When Bi substituted at the Ta position in non-crystalline Ta50N32O18 (averaged over sites) is calculated with r2SCAN (remark: a learned potential made the glass), the Bader charge of Bi is -0.03 e, the QTAIM atomic volume of Bi is 21.4 Å3, the Bi magmom is 0 Bohr magnetons and the first-neighbour distance of the Bi atom is 2.49 Å.